Simulation summary

Sc2CrCo3 (P63/mmc) by DFT (r2SCAN) → Curie Weiss temperature 629 K
CoMg2La (Cmcm, no. 63) by DFT (r2SCAN) → Curie Weiss temperature 269 K
Ru3ScBa4O12 (R-3m, no. 166) by DFT (r2SCAN) → Curie Weiss temperature -353 K
pyrochlore Ru2Ca2O7 by DFT (r2SCAN) → Curie Weiss temperature -559 K
Sc3PdGa (Cmcm) by DFT (r2SCAN) → Curie Weiss temperature 458 K, slowest magnon speed 19 km/s
Ti4SrO8 (C2/m, no. 12) by DFT (r2SCAN) → Curie Weiss temperature 184 K
ZnMnY2C (P4/mmm, no. 123) by DFT (r2SCAN) (remark: With all its spins parallel, the crystal lies 246 meV per spin above this order in r2SCAN, which is far more than in the model. So its spins don't follow the model, and none of these values can be relied on) → Curie Weiss temperature 192 K, fastest magnon speed 77 km/s, slowest magnon speed 47 km/s
AlMoTi6 (R-3m, no. 166) by DFT (r2SCAN) (remark: With all its spins parallel, the crystal lies 6.4 meV per spin above this order in r2SCAN, which is far more than in the model. So its spins don't follow the model, and none of these values can be relied on) → Curie Weiss temperature 580 K
YFeSi3 (Cmmm) by DFT (r2SCAN) (remark: With all its spins parallel, the crystal lies 9.0 meV per spin above this order in r2SCAN, which is far less than in the model. So its spins don't follow the model, and none of these values can be relied on) → Curie Weiss temperature -14 K
RuFeYSi2 (I-4m2, no. 119) by DFT (r2SCAN) → Curie Weiss temperature -431 K
SnV2Nb (P4/mmm, no. 123) by DFT (r2SCAN) (remark: The state that began with all its spins parallel has moments of quite other sizes, and lies 89 meV per spin above this order in r2SCAN, which is far more than in the model. So its spins don't follow the model, and none of these values can be relied on) → Curie Weiss temperature 923 K
Zn2Eu2P3 (C2/m, no. 12) by r²SCAN+U → Curie Weiss temperature 40 K
FeMnLaP2 (I-4m2, no. 119) by DFT (r2SCAN) → Curie Weiss temperature -362 K
TcLa3O7 (Cmcm, no. 63) by DFT (r2SCAN) → Curie Weiss temperature -140 K, fastest magnon speed 27 km/s
Al4Eu (I4/mmm, no. 139) by r²SCAN+U → Curie Weiss temperature 22 K [measured: Curie-Weiss temperature 13 K]
rock-salt EuTe by r²SCAN+U → Curie Weiss temperature -12 K [measured: Curie-Weiss temperature -6 K]
LiEuPS4 (I41/acd) by r²SCAN+U → Curie Weiss temperature -0.91 K
Ti3InN (Pm-3m) by DFT (r2SCAN) (remark: With all its spins parallel, the crystal lies 8.0 meV per spin above this order in r2SCAN, which is far more than in the model. So its spins don't follow the model, and none of these values can be relied on) → Curie Weiss temperature 103 K
Mn2O3F (Amm2) by DFT (r2SCAN) → Curie Weiss temperature -198 K
Al2Fe2YB (P4/mmm, no. 123) by DFT (r2SCAN) → Curie Weiss temperature -104 K
FeMn7O10Cl3 (Fm-3m, no. 225) by DFT (r2SCAN) → Curie Weiss temperature -330 K
VNiSi (Pnma) by DFT (r2SCAN) (remark: The state that began with all its spins parallel has moments of quite other sizes, and lies 40 meV per spin above this order in r2SCAN, which is far less than in the model. So its spins don't follow the model, and none of these values can be relied on) → Curie Weiss temperature -691 K
V4InAl (P4/mmm) by DFT (r2SCAN) (remark: The state that began with all its spins parallel has lost its moments, and lies 11 meV per spin above this order in r2SCAN, which is far less than parallel spins do in the model. So its spins don't follow the model, and none of these values can be relied on) → Curie Weiss temperature -130 K
ZnRh2Cr (P4/mmm, no. 123) by DFT (r2SCAN) → Curie Weiss temperature -291 K
IrNiCa2O6 (C2/m, no. 12) by DFT (r2SCAN) → Curie Weiss temperature -110 K
Al2Co3Hf (P4/mmm, no. 123) by DFT (r2SCAN) → Curie Weiss temperature -4.3 K
FeCrMo (Imma, no. 74) by DFT (r2SCAN) → Curie Weiss temperature -92 K
BiEu2Rb2Sb (P4mm, no. 99) by r²SCAN+U → Curie Weiss temperature -14 K
MgV4Ir5 (P4/mmm) by DFT (r2SCAN) → Curie Weiss temperature 156 K
Al3GaCo4 (Pmmm, no. 47) by DFT (r2SCAN) → Curie Weiss temperature -255 K
Fe2BaC2 (I4/mmm, no. 139) by DFT (r2SCAN) (remark: The state that began with all its spins parallel has moments of quite other sizes, and lies 55 meV per spin above this order in r2SCAN, which is far less than in the model. So its spins don't follow the model, and none of these values can be relied on) → Curie Weiss temperature -770 K
CoY2Sb (P21/m, no. 11) by DFT (r2SCAN) → Curie Weiss temperature 190 K